Within DFT-r2SCAN, orthorhombic Ag-Cu-In compound Ag3CuIn8 in C222 (-2.4% strain applied along the [100] axis) is found to have a maximum first-shell bond length around copper of 2.900 angstrom and an avg. transverse strain εT of 0.900 %.